Computed values

At the LAK on r2SCAN geometries level, a Zn atom (neighbours O at 1.96, 2.01 and 2.10 Å; nearest metal Ga at 2.71 Å; 1.61 Å from the defect) at an O vacancy (charge +1; the missing O was bonded to 1 In, 1 Ga and 2 Zn; nearest metals Zn at 1.6 Å, Ga at 1.9 Å, Zn at 2.3 Å, In at 3.0 Å and Ga at 3.2 Å) in InGaZnO₄ (amorphous) (remark: a learned potential made the glass; the structure isn't a minimum in HSE06; this form is never the stable one in HSE06) shows an integrated s spin density within the atom's PAW sphere of 0.060 electrons, a spin-up minus spin-down p occupancy of the atom's PAW sphere of 0.047 electrons and a d spin density integrated over the atom's PAW sphere of 0.006 electrons.